Calculated properties

Crystal; Space group; System; Functional; Remark; Result
Mo2Ba2PO5; P4/mmm; -; MACE-MPA-0 (machine-learned potential); without LO-TO splitting; highest zone-center phonon 378 cm-1
LaCoAs2; P4/nmm; -; WC; -; magnetic moment 0.08 μB/atom
Nb2La2PbO9; I4/mmm; -; PBE0; -; calculated smallest direct gap 4.088 eV
RhZr8; I4/mmm; -; r2SCAN; -; volume 21.6 Å³/atom
Mo13Nb3; Amm2; -1.6% isotropic strain within the (001) plane; PBEsol; -; "density of states within about 0.4 eV of the Fermi level 0.556 states/eV per atom; energy relative to the unstrained cell 10.10 meV/atom; mean in-plane stress, positive in tension -6.695 GPa"
Au2PtLa; C2/c; +0.8% [100] uniaxial strain; MACE-MPA-0 (machine-learned potential); -; "energy relative to the unstrained cell 0.283 meV/atom; uniaxial stress, positive in tension 0.500 GPa"
Mo3Ti5C2N2; C2; sheared by +6.75% between the [100] and [010] axes; PET-MAD-S 1.6 (machine-learned potential); -; "energy relative to the unstrained cell 18.67 meV/atom; shear stress 7.149 GPa"
Ti4FeAl2O; P-3m1; -; PBEsol; -; calculated band gap 0.00 eV
Cs2N3I; P4/mbm; -; HSE06; -; calculated band gap 5.34 eV
HgCs4P2; R-3m; -; PBEsol; -; lowest optical phonon at the zone centre (negative if imaginary) 31.69 cm⁻¹
Sn2Ge3Se2Te3; Imm2; -; PBEsol; -; formation energy -0.20 eV/atom
ordered RuSi0.5Ge0.5; P3m1; -; WC; doubtful: it includes the strain energy of another functional's geometry; energy relative to the P-3m1 order 8.040 meV/atom
ReLaRb2N4; I-4; pressurized to 0.5 GPa; vdW-DF3-opt2; -; calculated band gap 1.87 eV
MoW2Ge2Si4; Fmm2; sheared by +4.5% between the [001] and [100] axes; PBEsol; -; "mean distance to the nearest neighbour 2.602 Å; shortest distance from Si to its first shell of neighbours 2.582 Å; longest distance from Si to its first shell of neighbours 2.689 Å"
ordered NbMo0.5W0.5PtAl5; Fmm2; pressurized to 5 GPa; PET-OMat-S (machine-learned potential); -; volume 15.1 Å³/atom
AlAuW2; I4/mmm; -; r2SCAN; -; "density of states within about 0.2 eV of the Fermi level 0.536 states/eV per atom; mean Fermi velocity 4.918 10⁵ m/s"